{"compound": "LiCa₂BiO (lithium calcium bismuth oxide)", "space_group": "#123", "method": "HSE", "cell volume per atom [A^3/atom]": 20.5}